First-principles data

We ran RPBE//rev-vdW-DF2 on CH2* + O* -> CH* + OH* on Ir (111) and found that its activation energy relative to the separately adsorbed reactants is 1.26 eV. When the reaction NH3* + Cl* → NH2* + HCl* on Al/Ni-terminated NiAl(110) is calculated with optB88-vdW//rev-vdW-DF2 (remark: the same calculation in rev-vdW-DF2 missed its lab check), the activation energy relative to the separately adsorbed reactants is 1.43 eV. When Ru(CH3)F4* + H* -> RuF4* + CH4* on Ru (0001) is calculated with rev-vdW-DF2 (remark: this method missed its lab check), the activation energy relative to the separately adsorbed reactants is 1.38 eV. When the reaction Ti(N(CH3)2)4* + H* → Ti(N(CH3)2)3* + HN(CH3)2* on Al-terminated Al3Ti(110) is calculated with RPBE//rev-vdW-DF2 (remark: only an estimate, as no saddle converged), the activation energy relative to the separately adsorbed reactants is 0.66 eV. When NH3* + I* → NH2* + HI* on the Si-terminated (10-11) surface of hexagonal MoSi2 is calculated with optB88-vdW//rev-vdW-DF2 (remark: the same calculation in rev-vdW-DF2 missed its lab check; the surface itself rearranges), the activation energy relative to the separately adsorbed reactants is 1.49 eV. When the reaction Rh(C2H4)2(Cp)* + O* → Rh(C2H4)2* + cyclo[CH(O)CHCHCHCH]* on Rh(211) is calculated with RPBE//rev-vdW-DF2 (remark: the barrier may be far too high, as the path may not begin at the reactant's lowest pose; only an estimate, as no saddle converged), the activation energy relative to the separately adsorbed reactants is 0.54 eV. We ran rev-vdW-DF2 on the reaction AlH2* + CuCl* → AlH2Cl* + Cu* on Cu(111) (remark: this method missed its lab check; the saddle is only one stage's, and another may be higher; a lower minimum lies just before the saddle; DFT didn't follow the whole path; the top lies below the separated reactants or products) and found that its activation energy relative to the separately adsorbed reactants is -0.11 eV. We ran RPBE//rev-vdW-DF2 on the reaction Sc(N(CH3)2)3* + H* → Sc(N(CH3)2)2* + HN(CH3)2* on Al/Sc-terminated Al3Sc(111) (remark: the saddle is only one stage's, and another may be higher; DFT didn't follow the whole path) and found that its activation energy relative to the separately adsorbed reactants is 0.94 eV. We ran rev-vdW-DF2 on the reaction Co(acac)2* + H* → Co(acac)* + Hacac* on Si-terminated CoSi2(111) (Hacac: acetylacetone (enol), acac: acetylacetonate) (remark: this method missed its lab check; a lower path, on which other bonds change too, may exist; only an estimate, as no saddle converged) and found that its activation energy relative to the separately adsorbed reactants is 1.08 eV. When the reaction between adsorbed NH2 and one oxygen adatom giving surface-bound NH and OH on the Si-terminated (011) face of MnP-structured RhSi (axes chosen so that b < a < c) is calculated with optB88-vdW//rev-vdW-DF2 (remark: the same calculation in rev-vdW-DF2 missed its lab check; the top lies below the separated reactants or products), the activation energy relative to the separately adsorbed reactants is 0.18 eV. When the elementary step AlH2* + CoCl2* → AlH2Cl* + CoCl* on Al/Co-terminated CoAl(110) is calculated with rev-vdW-DF2 (remark: this method missed its lab check; the saddle is only one stage's, and another may be higher; DFT didn't follow the whole path), the activation energy relative to the separately adsorbed reactants is 0.04 eV. When the reaction Mo(C6H6)2* + O* → Mo(cyclo[CCHCHCHCHCH])(C6H6)* + OH* on Mo(110) precovered with 9.1 O per nm² (1.75 nm² cell) is calculated with r2SCAN+rVV10//rev-vdW-DF2 (remark: the same calculation in rev-vdW-DF2 missed its lab check on clean surfaces' barriers; the barrier may be far too high, as the path may not begin at the reactant's lowest pose), the activation energy relative to the separately adsorbed reactants is 2.11 eV. We ran RPBE//rev-vdW-DF2 on the surface step NiCl* + H* → Ni* + HCl* on the Ni(111) surface (remark: probably too high; only an estimate, as no saddle converged; the top lies below the separated reactants or products) and found that its activation energy relative to the separately adsorbed reactants is 1.32 eV. When the reaction TiF4* + AlH3* → AlH3F* + TiF3* on Al-terminated γ-TiAl(110) is calculated with RPBE//rev-vdW-DF2, the activation energy relative to the separately adsorbed reactants is 0.64 eV. When H* + TiCl4* → HCl* + TiCl3* on Si-terminated C54-structured TiSi2(111) is calculated with optB88-vdW//rev-vdW-DF2 (remark: the same calculation in rev-vdW-DF2 missed its lab check), the activation energy relative to the separately adsorbed reactants is 1.26 eV. When the reaction NH2* + NH* → NH3* + N* on N-terminated ε-TaN(10-11) is calculated with optB88-vdW//rev-vdW-DF2 (remark: the same calculation in rev-vdW-DF2 missed its lab check), the activation energy relative to the separately adsorbed reactants is 1.48 eV.